Simulation summary

- Ca5Sb2Te2 (Cmce, No. 64): r2SCANh formation energy -1.55 eV/atom
- KZr12Te16 (P-1, No. 2): DFT-r2SCAN formation energy -1.10 eV/atom